Calculated properties

orthorhombic Cu2 Si1 (Cmmm, #65); DFT (r2SCAN); interband ε2 (0.5 eV): 42; interband ε2 (0.75 eV): 51; interband ε2 (1 eV): 45; interband ε2 (1.25 eV): 36; interband ε2 (1.5 eV): 25; interband ε2 (2 eV): 16
IrP4 (P21/c); DFT (r2SCAN); interband ε2 (0.5 eV): 12; interband ε2 (0.75 eV): 13; interband ε2 (1 eV): 17; interband ε2 (1.25 eV): 7.9; interband ε2 (1.5 eV): 5.9; interband ε2 (2 eV): 8.2
Ca2NiIn8 (P4/mmm); DFT (r2SCAN); interband ε2 (3 eV): 9.0; interband ε2 (5 eV): 4.8
orthorhombic In3 Mg1 Sc2 (Cmmm, #65); DFT (r2SCAN); interband ε2 (0.5 eV): 61; interband ε2 (0.75 eV): 51; interband ε2 (1 eV): 30; interband ε2 (1.25 eV): 26; interband ε2 (1.5 eV): 24; interband ε2 (2 eV): 24
tetragonal Ga1 In4 Zr5 (P4/mmm, #123); DFT (r2SCAN); interband ε2 (3 eV): 16; interband ε2 (5 eV): 13
Ru2Rh2Pt (P-3m1); DFT (r2SCAN); interband ε2 (0.5 eV): 192; interband ε2 (0.75 eV): 133; interband ε2 (1 eV): 75; interband ε2 (1.25 eV): 55; interband ε2 (1.5 eV): 54; interband ε2 (2 eV): 42
hexagonal Ca1 Si1 Zn1 (P63/mmc, #194); DFT (r2SCAN); interband ε2 (0.5 eV): 1.2; interband ε2 (0.75 eV): 0.07; interband ε2 (1 eV): 0.20; interband ε2 (1.25 eV): 30; interband ε2 (1.5 eV): 23; interband ε2 (2 eV): 28
tetragonal Co1 Ga5 Ta1 (P4/mmm, #123); DFT (r2SCAN); interband ε2 (0.5 eV): 67; interband ε2 (0.75 eV): 40; interband ε2 (1 eV): 23; interband ε2 (1.25 eV): 23; interband ε2 (1.5 eV): 19; interband ε2 (2 eV): 21
orthorhombic Ti2 Zr1 (Cmcm, #63); DFT (r2SCAN); interband ε2 (0.5 eV): 50; interband ε2 (0.75 eV): 61; interband ε2 (1 eV): 51; interband ε2 (1.25 eV): 40; interband ε2 (1.5 eV): 31; interband ε2 (2 eV): 27
monoclinic S5 Si1 Y6 (C2/m, #12); DFT (r2SCAN); interband ε2 (0.5 eV): 36; interband ε2 (0.75 eV): 9.2; interband ε2 (1 eV): 3.6; interband ε2 (1.25 eV): 1.9; interband ε2 (1.5 eV): 1.2; interband ε2 (2 eV): 1.7
tetragonal Pd1 Pt1 (I41/amd, #141); DFT (r2SCAN); interband ε2 (0.5 eV): 183; interband ε2 (0.75 eV): 78; interband ε2 (1 eV): 49; interband ε2 (1.25 eV): 38; interband ε2 (1.5 eV): 31; interband ε2 (2 eV): 20
Sr2Ni4Ga3Si (P-4m2); DFT (r2SCAN); interband ε2 (3 eV): 6.9; interband ε2 (5 eV): 5.7
orthorhombic Cu2 Rh1 Sr1 (Pmmn, #59); DFT (r2SCAN); interband ε2 (0.5 eV): 35; interband ε2 (0.75 eV): 36; interband ε2 (1 eV): 26; interband ε2 (1.25 eV): 21; interband ε2 (1.5 eV): 17; interband ε2 (2 eV): 19
cubic In1 Nb6 Ta1 (Pm-3, #200); DFT (r2SCAN); interband ε2 (0.5 eV): 153; interband ε2 (0.75 eV): 92; interband ε2 (1 eV): 62; interband ε2 (1.25 eV): 51; interband ε2 (1.5 eV): 39; interband ε2 (2 eV): 28
Ti4MnIr5 (P4/mmm); DFT (r2SCAN); interband ε2 (0.5 eV): 54; interband ε2 (0.75 eV): 35; interband ε2 (1 eV): 25; interband ε2 (1.25 eV): 18; interband ε2 (1.5 eV): 18; interband ε2 (2 eV): 23
tetragonal Ga3 In1 La2 Pt4 (P-4m2, #115); DFT (r2SCAN); interband ε2 (3 eV): 9.2; interband ε2 (5 eV): 7.8